DFT results

tetragonal BaTiO3 in P4mm, no. 99 by DFT (LDA) → theoretical E_g (direct) 2.296 eV [lab value: smallest direct gap 3.05 eV (298 K, optical absorption)]
Zn4S3O in Cm, no. 8, (010)-plane biaxial strain: -2.4% by HSE06@PBE → theoretical E_g (direct) 1.977 eV